DFT results

PbBiSbO6 in #163 / HSE06 / theoretical band gap: 2.42 eV
BaCuSn2Se4 in Cmcm / r2SCAN+rVV10 / ΔHf: -0.88 eV/atom
Pd2Pt9Zn in #123 / r2SCAN / theoretical electronic band gap Eg with SOC included: 0.00 eV
Ti8ON7 in #225 / r2SCAN / imaginary part of the interband dielectric function at 0.5 eV: 72 / imaginary part of the interband dielectric function at 0.75 eV: 82 / imaginary part of the interband dielectric function at 1 eV: 65 / imaginary part of the interband dielectric function at 1.25 eV: 26 / imaginary part of the interband dielectric function at 1.5 eV: 15 / imaginary part of the interband dielectric function at 2 eV: 6.4
La2Al2Ge in #63 / r2SCAN / resistivity–mean free path product along the worst axis: 81.1 ×10⁻¹⁶ Ω m² / spin polarization of the current: 34 %
LiLaAmSbO6 in P-1 / r2SCAN / ΔHf: -2.71 eV/atom
LaSmNI2Br in #12 / r2SCAN+rVV10 shifted to the HSE06 gap (remark: 4f levels left out) / theoretical absorption onset energy minus bandgap: 0.33 eV / direct absorption edge (α = 10 μm⁻¹): 4.04 eV / direct-transition absorption coefficient α(589 nm): 0.00 per μm / ideal solar conversion efficiency of a 0.5 micron thick PV cell without phonon-assisted absorption: 6.8 %
NaGdW2O8 in #82 / r2SCAN shifted to the HSE06 gap / n⊥c (λ = 589 nm): 2.07 / refractive index n in the crystallographic c direction at λ = 589 nm: 2.02